{"compound": "PaBa2K3O6", "space_group": "C2/m", "method": "r²SCAN", "formation energy per atom [eV per atom]": -2.8}
{"compound": "AlFe4Ta", "space_group": "F-43m", "method": "r²SCAN", "formation energy per atom [eV per atom]": -0.1}
{"compound": "Zn2Cu2Ti", "space_group": "Immm", "method": "r²SCAN", "formation energy per atom [eV per atom]": -0.1}
{"compound": "SiH2Cl6", "space_group": "C2/c", "method": "r2SCAN+rVV10", "formation energy per atom [eV per atom]": -1.1}
{"compound": "BiPd2As", "space_group": "R-3m", "method": "r²SCAN", "formation energy per atom [eV per atom]": -0.2}
{"compound": "Au3V", "space_group": "P4/nmm", "method": "r²SCAN", "formation energy per atom [eV per atom]": 0.0}
{"compound": "Na3ScPu2S6", "space_group": "C2/m", "method": "r²SCAN", "formation energy per atom [eV per atom]": -2.0}
{"compound": "CsSrPuCl6", "space_group": "P-31c", "method": "r2SCAN+U", "formation energy per atom [eV per atom]": -2.5}
{"compound": "CdCuTl2Br6", "space_group": "I4/m", "method": "r2SCAN+rVV10", "formation energy per atom [eV per atom]": -0.8}
{"compound": "CrWTa4", "space_group": "P4/mmm", "method": "r²SCAN", "formation energy per atom [eV per atom]": 0.0}
{"compound": "CaCuRhO4", "space_group": "Imma", "method": "r²SCAN", "formation energy per atom [eV per atom]": -1.5}
{"compound": "GaTi3C", "space_group": "Cmcm", "method": "r²SCAN", "formation energy per atom [eV per atom]": -0.8}
{"compound": "TaURb2S6", "space_group": "R-3m", "method": "r2SCAN+rVV10", "formation energy per atom [eV per atom]": -1.4}
{"compound": "Sn2Hf", "space_group": "Fddd", "method": "r²SCAN", "formation energy per atom [eV per atom]": -0.3}
{"compound": "Pd4CaSb2", "space_group": "P42/mnm", "method": "r²SCAN", "formation energy per atom [eV per atom]": -0.7}
{"compound": "VI2·2H2O", "space_group": "P-1", "method": "r2SCAN+U+rVV10", "formation energy per atom [eV per atom]": -1.0}
{"compound": "HoPr2K3Te6", "space_group": "C2/m", "method": "r2SCAN+rVV10", "formation energy per atom [eV per atom]": -1.7}
{"compound": "Ir6MoV", "space_group": "P-6m2", "method": "r²SCAN", "formation energy per atom [eV per atom]": -0.5}
{"compound": "Au2SrAs4", "space_group": "Fddd", "method": "r2SCAN+rVV10", "formation energy per atom [eV per atom]": -0.4}
{"compound": "IrNi2Cr", "space_group": "Pmm2", "method": "r²SCAN", "formation energy per atom [eV per atom]": 0.0}
{"compound": "Na2Sr2USe6", "space_group": "C2/m", "method": "r2SCAN+rVV10", "formation energy per atom [eV per atom]": -1.6}
{"compound": "NpAgTl2Br8", "space_group": "P2/m", "method": "r2SCAN+rVV10", "formation energy per atom [eV per atom]": -1.0}
{"compound": "Ga3Zn2Ag3", "space_group": "P-1", "method": "r²SCAN", "formation energy per atom [eV per atom]": 0.1}
{"compound": "Sc2Fe3Si4", "space_group": "P21/c", "method": "r²SCAN", "formation energy per atom [eV per atom]": -0.5}